a-InGaZnO4 (low density, 5.53 g/cc), Ga atom (bonded to 4 O at 1.83 to 1.88 Å), defect-free, melt-quenched sample 8
functional: r²SCAN with semicore states
remark: such values missed their lab check; a learned potential made the glass
quadrupole coupling C_Q of ⁷¹Ga: -11.4 MHz